{"formula": "otherwise H-covered Si(111)", "case": "reaction SiH3CH3(g) → SiH3* + CH3* (dissociative adsorption) at two neighbouring top atoms (bare Si and bare Si), 1.15 nm² cell", "xc": "HSE06-D3(BJ)//r2SCAN+rVV10", "remark": "not checked against measurements", "adsorption energy before reaction (negative if bound) [eV]": -0.42, "reaction energy (from the separated reactants to the product) [eV]": -2.71}
{"formula": "clean Si(001)-2×1, with one As atom just under the site", "case": "reaction SiH2Cl2(g) → SiHCl2* + H* (dissociative adsorption) at the two atoms of one dimer (bare Si and bare Si), 2.36 nm² cell", "xc": "r2SCAN+rVV10", "remark": "not checked against measurements", "adsorption energy before reaction (negative if bound) [eV]": -0.34, "reaction energy (from the separated reactants to the product) [eV]": -2.16, "reaction energy (from the separated reactants to the product, at the best site found) [eV]": -2.31}
{"formula": "otherwise H-passivated Si(001)-2×1 surface", "case": "reaction Ge2H6(g) → GeH3* + GeH3* (dissociative adsorption; GeH3 goes to the Ga atom and GeH3 to the Si atom) at the two atoms of one dimer (bare Si and bare Ga), 2.36 nm² surface cell", "xc": "RPBE//r2SCAN+rVV10", "remark": "not checked against measurements", "adsorption energy before reaction (negative if bound) [eV]": 0.21, "reaction energy (from the separated reactants to the product) [eV]": -0.46}
{"formula": "bare alpha-Al₂O₃(0001)", "case": "ligand transfer O* + NbCl5 → O-NbCl4* + Cl*, which hands Cl to a top Al atom (originally bonded to 3 O), 1.37 nm² surface cell", "xc": "RPBE//r2SCAN+rVV10", "remark": "not checked against measurements", "adsorption energy before reaction (negative if bound) [eV]": -0.90, "reaction energy (from the separated reactants to the product) [eV]": -1.62, "reaction energy (from the separated reactants to the product, at the best site found) [eV]": -2.05}
{"formula": "α-cristobalite SiO₂(101) terminated by 4.9 non-geminal single silanol groups per nm²", "case": "reaction O-InMe2* + H2O → O-InMe(OH)* + CH4 (co-reactant's ligand exchange; following O-H* + InMe3 → O-InMe2* + CH4; the grafted In is bonded to one O and one OH of the surface), 1.63 nm² surface cell", "xc": "rev-vdW-DF2//r2SCAN+rVV10", "remark": "not checked against measurements", "adsorption energy before reaction (negative if bound) [eV]": -0.70, "reaction energy (from the separated reactants to the separated products) [eV]": -0.88, "reaction energy (from the separated reactants to the adsorbed products, before desorption) [eV]": -1.04, "desorption energy of the gaseous product [eV]": 0.16}
{"formula": "amorphous-phase HfO₂, θ(F) = 6.7 nm⁻²", "case": "ligand transfer F* + Al(CH3)3 → CH3* + AlF(CH3)2, which hands CH3 to a top Hf atom (originally bonded to 5 F and 1 O), 1.19 nm² surface cell", "xc": "r2SCAN+rVV10", "remark": "not checked against measurements; one patch of a glass that a learned potential made; the surface is metastable, as it has a lower form", "adsorption energy before reaction (negative if bound) [eV]": -1.24, "reaction energy (from the separated reactants to the separated products) [eV]": 0.17, "reaction energy (from the separated reactants to the adsorbed products, before desorption) [eV]": -1.50, "desorption energy of the gaseous product [eV]": 1.67}
{"formula": "otherwise H-saturated Ge(110)", "case": "reaction GeH3C4H9(g) → GeH2C4H9* + H* (dissociative adsorption) at two bonded surface atoms (bare Ge and bare Ge), 1.36 nm² surface cell", "xc": "HSE06-D3(BJ)//r2SCAN+rVV10 with a ωB97M-V cluster correction", "remark": "not checked against measurements", "adsorption energy before reaction (negative if bound) [eV]": -0.69, "reaction energy (from the separated reactants to the product) [eV]": -2.05}
{"formula": "β-Si3N4(0001) with 6.0 NH2 and 6.0 NH per nm²", "case": "reaction N-H* + Ru(EtCp)2 → N-Ru(EtCp)* + EtCpH (first ligand exchange), 1.50 nm² cell", "xc": "RPBE//r2SCAN+rVV10", "remark": "not checked against measurements", "adsorption energy before reaction (negative if bound) [eV]": 0.30, "reaction energy (from the separated reactants to the separated products) [eV]": 2.15, "reaction energy (from the separated reactants to the separated products, at the best site found) [eV]": 2.22, "reaction energy (from the separated reactants to the adsorbed products, before desorption) [eV]": 3.40, "desorption energy of the gaseous product [eV]": -1.26}